Computed values

Calculations on RhPd2PtGa2 in Pmc21 with r2SCAN meta-GGA yield a shortest Pt–Ga distance of 2.52 angstrom, a shortest Rh–Ga distance of 2.55 angstrom and a shortest Pd–Ga distance of 2.56 angstrom.